Task: estimate the r2SCAN meta-GGA result for orthorhombic Ba<sub>2</sub>Mn<sub>2</sub>O<sub>5</sub> [Ama2].
Answer: E(lowest non-altermagnetic order) − E(lowest altermagnetic order) -14.1 meV per magnetic atom

Q: What does PBEsol+DMFT at 600 K with a fixed double counting, paramagnetic give for tetragonal VCoPd [I4mm]?
A: The PM-state E<sub>gap</sub> (DMFT) is 0.0 eV, the DMFT mass enhancement is 1.58, the DMFT Sommerfeld coefficient per mole of formula units is 10.8 mJ/(mol K²), the highest DMFT-calculated instantaneous local moment along the quantization axis is 1.91 Bohr magnetons and the DMFT long-time local moment along one axis in the paramagnetic state, maximum over sites is 0.51 Bohr magnetons.

Q: What does r2SCAN+rVV10 give for CaIn2Sb2 [R-3m]?
A: The incompressibility is 44 GPa.

Q: What does r2SCAN meta-GGA give for tetragonal Mg<sub>2</sub>FePdGe<sub>2</sub> [P4/nmm]?
A: The cell volume per atom is 17.0 Å^3/atom.